Na6TeSeH2 in Fm-3m was studied in PBEsol+D3(BJ), where its electron effective mass m* equals 0.29 m_0. ordered PbSnSe0.5Te1.5 in C2/m was studied in optB86b-vdW (remark: doubtful: the gap is so narrow that the bands may be inverted), where its electron effective mass m* equals 0.11 m_0. Within HISS, CaSrNI in R-3m (remark: doubtful) is found to have an electron effective mass m* of 0.48 m_0. Within PBEsol, beryllium silver iodide (BeAg2I4) in I-42m is found to have an electron effective mass m* of 0.23 m_0. barium zirconium tin oxide (BaZrSn2O7) in C2 was studied in r2SCAN, where its electron effective mass m* equals 0.46 m_0. Within PBEsol, Cs2GeBr3Cl2I in Cm is found to have an electron effective mass m* of 0.32 m_0. Within r2SCAN, ZnSiSb2 in I-42d is found to have an electron effective mass m* of 0.16 m_0. Within HSE06+D3(BJ), a two-dimensional (2D) nanosheet of SbBO3 in P-1 (1 layer thick) is found to have an electron effective mass m* of 1.10 m_0. Within r2SCAN, tin fluoride (SnF3) in Fm-3m is found to have an electron effective mass m* of 0.50 m_0. Within PBEsol, CsRbPb2Br6 in P4/mmm is found to have an electron effective mass m* of 0.19 m_0. Within PBEsol, Si2GeC3 in Cm is found to have an electron effective mass m* of 0.46 m_0. cesium potassium gold arsenide (Cs3K2AuAs2) in R-3m was studied in HISS, where its electron effective mass m* equals 0.23 m_0. Within PBEsol, InAgSe2O8 in C2/m is found to have an electron effective mass m* of 0.40 m_0. Within PBEsol, ordered Ba0.75Sr0.25PdTe in C2 (remark: doubtful: the gap is so narrow that the bands may be inverted) is found to have an electron effective mass m* of 0.16 m_0. SrGeV2O8 in C2/m was studied in MGGAC (remark: doubtful), where its electron effective mass m* equals 3.30 m_0. Within r2SCAN, Al8As3PSb4 in C2 (remark: doubtful) is found to have an electron effective mass m* of 0.33 m_0.